Formula & Space group & Case & Method & E$_{form}$ [eV per atom] & experimental value \\
\hline
lithium aluminum diselenide & Pna2$_1$, no. 33 & - & r²SCAN+rVV10 & -1.25 & - \\
ordered SbTe$_{0.5}$Se$_{2.5}$ & Cmcm, no. 63 & - & r²SCAN+rVV10 & -0.06 & - \\
dimagnesium plumbide & Pnma, no. 62 & - & DFT (r2SCAN) & -0.11 & Mg2Pb (antifluorite, Fm-3m): formation enthalpy -52.72 kJ/mol, or -0.1821 eV/atom (300 K) \\
VBe$_8$Sn$_7$As$_{16}$ & I-4, no. 82 & - & DFT (r2SCAN) & -0.22 & - \\
Nb$_3$VSe$_6$ & P6$_3$22, no. 182 & - & DFT (r2SCAN) & -1.10 & - \\
layered perovskite Sr$_2$MoO$_4$ & I4/mmm, no. 139 & - & DFT-PBEsol & -2.59 & - \\
WRu$_6$Al$_5$ & Cmmm, no. 65 & - & DFT (r2SCAN) & -0.69 & - \\
α-bismuth tin oxide & Cc, no. 9 & - & DFT (r2SCAN) & -1.63 & - \\
Ca4BiO(BO3)3 & Cm & - & r²SCAN+rVV10 & -2.90 & - \\
MnZrI$_6$ & P-31c, no. 163 & - & r²SCAN+rVV10 & -0.97 & - \\
NiAs-type IrSn & - & - & DFT (r2SCAN) & -0.25 & - \\
Rb$_{16}$NiFe$_{15}$F$_{48}$ & Fmmm, no. 69 & - & r²SCAN+U & -2.78 & - \\
BaPd$_3$Bi$_2$ & C2/m, no. 12 & - & DFT (r2SCAN) & -0.57 & - \\
Tm$_4$GaS$_3$ & I4/mmm, no. 139 & - & r²SCAN+rVV10 & -1.93 & - \\
silicon(IV) fluoride & I-43m, no. 217 & - & HSE06+D3 & -3.29 & - \\
Ni$_2$CuSn & Fm-3m, no. 225 & - & DFT (r2SCAN) & -0.09 & - \\
Ca$_2$AlO$_3$Cl & P4/nmm, no. 129 & - & hybrid DFT (HSE06) & -3.00 & - \\
ordered Hg$_{0.5}$Cd$_{0.5}$S & I-42d, no. 122 & - & r²SCAN+rVV10 & -0.49 & - \\
Bi$_3$SbSe$_6$ & P2$_1$/m, no. 11 & - & r²SCAN+rVV10 & -0.38 & - \\
MgZrAg & P4/nmm, no. 129 & - & DFT (r2SCAN) & -0.14 & - \\
KBa$_{15}$Sn$_8$Te$_{24}$ & P1, no. 1 & - & HSEsol & -1.35 & - \\
KLaTiO4 & P4/nmm & - & r²SCAN+rVV10 & -3.34 & - \\
ScRh$_2$Sn$_2$ & P4/nmm, no. 129 & no spin & DFT (r2SCAN) & -0.52 & - \\
zirconium digermanide & Cmcm, no. 63 & - & r²SCAN+rVV10 & -0.66 & - \\
Sn$_3$S$_4$ & P2$_1$/c, no. 14 & - & r²SCAN+rVV10 & -0.40 & - \\
ZrTiTe$_3$ & P-31c, no. 163 & - & r²SCAN+rVV10 & -0.99 & - \\
Ba$_2$Sb$_2$O$_7$ & Cmcm, no. 63 & - & DFT (r2SCAN) & -2.15 & - \\
Y$_3$Pd$_{12}$Bi & P4/mmm, no. 123 & - & DFT (r2SCAN) & -0.72 & - \\
Nb$_3$Se$_2$ & I4/mmm, no. 139 & - & optB86b-vdW & -0.62 & - \\
Li2Cu3Ga & R-3m & - & DFT (r2SCAN) & -0.17 & - \\
Cr$_{12}$P$_7$ & P-6, no. 174 & - & r²SCAN+rVV10 & -0.43 & - \\
Cd2ZnTe3 & Cc & - & rev-vdW-DF2 & -0.40 & - \\